According to r²SCAN with HSE06 band edges, Zr on Ti's site in anatase TiO2 (space group I41/amd) (in the growth that favours it most) (remark: further charges may be stable) has a formation energy with Fermi level in mid gap of 0.46 eV.
At the r²SCAN level, the (0001) surface of trigonal BiScWO6 (space group P-31c) (outermost layer half a plane of Bi, subsurface 3 O, from the bulk band edges) shows an ionization energy of 5.0 eV.
According to r²SCAN, the (10-11) surface of hexagonal CaGa2As2 (space group P6_3/mmc) (outermost layer half a plane of CaGa2, subsurface Ga) has an outer atoms move out from slab middle (Ca) of -0.19 Å.
According to r²SCAN, the (10-11) surface of rhombohedral Tl6TeO6 (space group R-3) (outermost layer Tl, subsurface TlO) has a surface energy of 0.2 J/m2.